With r²SCAN+SOC, we obtain for VMo₄Ir₅(101) surface (space group P4/mmm, no. 123) (slab thickness = 10.8 Å) a DOS near EF (about ±0.2 eV) of 0.875 states/eV per atom.
Calculations on NbFeGe(100) surface (space group Pnma, no. 62) (slab thickness = 12.5 Å) with TM yield a DOS near EF (about ±0.2 eV) of 0.849 states/eV per atom.
With GGA-PBEsol, we obtain for MgPtPd₄(010) surface (space group Cmmm, no. 65) (slab thickness = 11.6 Å) a DOS near EF (about ±0.2 eV) of 1.131 states/eV per atom.
Calculations on Mg₂PtAl(112̄0) surface (space group P6₃/mmc, no. 194) (slab thickness = 10.9 Å) with r²SCAN yield a DOS near EF (about ±0.2 eV) of 0.436 states/eV per atom.
Calculations on a film, in (010) orientation, of Au₆Ag₅Sn (~9 Å thick ({11-20} of the parent hexagonal lattice), outermost Ag replaced by Li) with GGA-PBEsol yield a DOS near EF (about ±0.2 eV) of 0.348 states/eV per atom.
With AM05, we obtain for HfTiGe₄(010) surface (space group Amm2, no. 38) (slab thickness = 5.6 Å) a DOS near EF (about ±0.2 eV) of 0.696 states/eV per atom.
With SCAN+rVV10, we obtain for YIrO₄(001) surface (space group P2₁/c, no. 14) (slab thickness = 10.8 Å) a DOS near EF (about ±0.2 eV) of 0.567 states/eV per atom.
With GGA-PBEsol, we obtain for SrTiNiAs₂(100) surface (space group I4̄m2, no. 119) (slab thickness = 7.9 Å) a DOS near EF (about ±0.2 eV) of 0.711 states/eV per atom.
With HSE06, we obtain for the (10-10) surface of SrMgAl4 (space group P6/mmm) (16.1 Å film) a DOS near EF (about ±0.2 eV) of 0.503 states/eV per atom.
With GGA-PBEsol, we obtain for a film, in (101) orientation, of HfPt₂ (approximately 13 Å in thickness, {301}-oriented in the parent tetragonal frame, copper in place of the outermost platinum) a DOS near EF (about ±0.2 eV) of 0.457 states/eV per atom.
Calculations on a film, in (0001) orientation, of MgFe₆Ge₄ (film thickness ~13 Å, plane indexed on the ordered lattice, Si replacing the outermost Ge atoms) with GGA-PBEsol yield a DOS near EF (about ±0.2 eV) of 0.836 states/eV per atom, a spin polarisation in the vicinity of the Fermi level of -48.04 % and a max. atomic spin moment ms of 1.903 μB.
With GGA-PBEsol, we obtain for Sc4O (space group Cmce) a DOS near EF (about ±0.2 eV) of 1.587 states/eV per atom, a shear modulus (VRH average) of 38.12 GPa, a Hill Young's modulus EH of 98.03 GPa, a ν (Hill average) of 0.286, a longitudinal wave velocity of the polycrystalline aggregate of 6.035 km/s and an aggregate shear-wave velocity VS of 3.304 km/s.
Calculations on Si₂C (space group I4̄m2, no. 119) with MS0 yield a DOS near EF (about ±0.2 eV) of 0.074 states/eV per atom.
With GGA-PBEsol, we obtain for the (100) surface of Mg2Zn3Al2 (space group C2/m) (9.1 Å film) a DOS near EF (about ±0.2 eV) of 0.296 states/eV per atom.
Calculations on Ba₃Mg₂Zn(101) surface (space group P4/mmm, no. 123) (slab thickness = 11.7 Å) with r²SCAN+SOC yield a DOS near EF (about ±0.2 eV) of 1.016 states/eV per atom.
Calculations on the (10-10) surface of MoPt5 (space group P-62m) (12.4 Å film) with r²SCAN yield a DOS near EF (about ±0.2 eV) of 1.050 states/eV per atom.
Calculations on FeRhPd (space group P4/nmm) with r²SCAN yield a DOS near EF (about ±0.2 eV) of 0.923 states/eV per atom, a spin polarisation in the vicinity of the Fermi level of -17.24 % and a max. atomic spin moment ms of 3.207 μB.
With r²SCAN+SOC, we obtain for AuIn₈(100) surface (space group I4/mmm, no. 139) (slab thickness = 19.6 Å) a DOS near EF (about ±0.2 eV) of 0.369 states/eV per atom.
With HSE06, we obtain for Nb₆VPd(100) surface (space group I4/mmm, no. 139) (slab thickness = 6.9 Å) a DOS near EF (about ±0.2 eV) of 0.868 states/eV per atom.
With HSE06, we obtain for VPdAu(110) surface (space group I4mm, no. 107) (slab thickness = 9.7 Å) a DOS near EF (about ±0.2 eV) of 0.641 states/eV per atom.
Calculations on Rh₃Pt (space group I4/mmm, no. 139) with HSE06 yield a DOS near EF (about ±0.2 eV) of 0.985 states/eV per atom and an average Fermi velocity of 5.405 10⁵ m/s.
With WC, we obtain for LaCo₄B₄(001) surface (space group P4₂/n, no. 86) (slab thickness = 3.8 Å) a DOS near EF (about ±0.2 eV) of 0.730 states/eV per atom.
Calculations on Pt₈Sn (space group I4/mmm, no. 139) with mBEEF yield a DOS near EF (about ±0.2 eV) of 0.959 states/eV per atom.
With HSE06, we obtain for CaLaCuGa(110) surface (space group F4̄3m, no. 216) (slab thickness = 7.7 Å) a DOS near EF (about ±0.2 eV) of 0.464 states/eV per atom.
Calculations on CoNi₃Al₃(100) surface (space group Imm2, no. 44) (slab thickness = 5.3 Å) with GGA-PBEsol yield a DOS near EF (about ±0.2 eV) of 0.888 states/eV per atom, a spin polarisation in the vicinity of the Fermi level of -37.76 % and a max. atomic spin moment ms of 1.319 μB.
Calculations on the (110) surface of Zr2AuZn (space group P4/mmm) (4.4 Å film) with r²SCAN yield a DOS near EF (about ±0.2 eV) of 1.755 states/eV per atom.
With r²SCAN, we obtain for Ca3Pd4Sn2 (space group C2/m) (remark: doubtful) a DOS near EF (about ±0.2 eV) of 0.410 states/eV per atom.
Calculations on LaScCu₄(101̄0) surface (space group P6/mmm, no. 191) (slab thickness = 14.6 Å) with r²SCAN yield a DOS near EF (about ±0.2 eV) of 0.623 states/eV per atom.
Calculations on the (001) surface of La3GeS2 (space group Immm) (6.3 Å film) with LDA yield a DOS near EF (about ±0.2 eV) of 0.543 states/eV per atom.
With r²SCAN, we obtain for ScAuZnAl(110) surface (space group F4̄3m, no. 216) (slab thickness = 9.1 Å) a DOS near EF (about ±0.2 eV) of 0.417 states/eV per atom.
Calculations on MoRu₂Co (space group P6̄m2, no. 187) with WC yield a DOS near EF (about ±0.2 eV) of 1.124 states/eV per atom, an average Fermi velocity of 3.648 10⁵ m/s, a spin polarisation in the vicinity of the Fermi level of -0.22 % and a max. atomic spin moment ms of 1.368 μB.
With BLYP, we obtain for a film, in (110) orientation, of TiRh₈ (parent-cubic {100} orientation, thickness of about 11 Å, with replacement of the outermost rhodium by platinum) a DOS near EF (about ±0.2 eV) of 1.082 states/eV per atom.